DFT results

We ran r2SCAN-D4//ωB97X-D3(BJ) on gaseous InCl(NMe3) (name: chloro(trimethylamine)indium) (remark: not checked against measurements) and found that its first vertical ionization energy is 7.90 eV, its ionization energy (adiabatic) is 7.63 eV, its EA_ad is 0.26 eV and its VDE (anion) is 0.38 eV.

When gaseous CH2ClI (name: chloroiodomethane) is calculated with CCSD(T)//ωB97X-D3(BJ), the first vertical ionization energy is 9.73 eV and the ionization energy (adiabatic) is 9.73 eV.

When gaseous BH2Ph (name: phenylborane) is calculated with PBE0-D3(BJ)//ωB97X-D3(BJ) (remark: not checked against measurements), the first vertical ionization energy is 9.39 eV, the ionization energy (adiabatic) is 9.06 eV, the vertical electron affinity (VEA) is 0.46 eV, the EA_ad is 0.60 eV and the VDE (anion) is 0.62 eV.

When gaseous TaCl4(SMe) (name: tetrachloro(methanethiolato)tantalum) is calculated with r2SCAN-D4//ωB97X-D3(BJ) (remark: not checked against measurements), the first vertical ionization energy is 9.53 eV, the ionization energy (adiabatic) is 8.67 eV, the vertical electron affinity (VEA) is 2.00 eV, the EA_ad is 2.29 eV and the VDE (anion) is 2.50 eV.

We ran ωB97M-V//ωB97X-D3(BJ) on gaseous In(MeCp)Me (name: methyl(methylcyclopentadienyl)indium) (remark: not checked against measurements) and found that its first vertical ionization energy is 6.53 eV, its ionization energy (adiabatic) is 5.68 eV, its vertical electron affinity (VEA) is 1.01 eV, its adiabatic EA with rearrangement of the anion is 1.76 eV and its vertical detachment energy of the isomerized anion is 2.46 eV.

When gaseous YI2(OH) (name: hydroxodiiodoyttrium) is calculated with CCSD(T)//ωB97X-D3(BJ) (remark: not checked against measurements), the first vertical ionization energy is 9.45 eV, the adiabatic ionization potential with rearrangement of the cation is 8.82 eV and the EA_ad is 1.34 eV.

When gaseous Si(allyl)(OMe)3 (name: (allyl)trimethoxysilane) is calculated with r2SCAN-D4//ωB97X-D3(BJ) (remark: not checked against measurements), the first vertical ionization energy is 8.55 eV and the adiabatic ionization potential with rearrangement of the cation is 7.97 eV.

When gaseous SeCl4 (name: selenium tetrachloride) is calculated with B2GP-PLYP-D3(BJ)//ωB97X-D3(BJ) (remark: not checked against measurements), the first vertical ionization energy is 10.39 eV, the adiabatic ionization energy (cation is a weakly bound complex of fragments) is 9.67 eV, the vertical electron affinity (VEA) is 2.02 eV and the VDE (anion) is 4.71 eV.

We ran PBE0-D3(BJ)//ωB97X-D3(BJ) on gaseous FeBr(CO)3 (name: bromotricarbonyliron) (remark: not checked against measurements; a ground state's spin is unsure) and found that its first vertical ionization energy is 8.45 eV, its ionization energy (adiabatic) is 7.79 eV, its vertical electron affinity (VEA) is 1.40 eV and its EA_ad is 2.75 eV.

When gaseous AsH2(NH2) (name: aminoarsine) is calculated with r2SCAN-D4//ωB97X-D3(BJ) (remark: not checked against measurements), the first vertical ionization energy is 9.68 eV and the ionization energy (adiabatic) is 8.51 eV.

When gaseous GaClBr (name: bromochlorogallium) is calculated with ωB97M-V//ωB97X-D3(BJ) (remark: not checked against measurements), the first vertical ionization energy is 9.10 eV, the ionization energy (adiabatic) is 7.97 eV, the vertical electron affinity (VEA) is 2.46 eV, the EA_ad is 3.14 eV and the VDE (anion) is 3.68 eV.

When gaseous InMe2(NSi2H6) (name: (disilylamido)dimethylindium) is calculated with PBE0-D3(BJ)//ωB97X-D3(BJ) (remark: not checked against measurements), the first vertical ionization energy is 8.75 eV, the ionization energy (adiabatic) is 8.04 eV, the EA_ad is 0.85 eV and the VDE (anion) is 1.78 eV.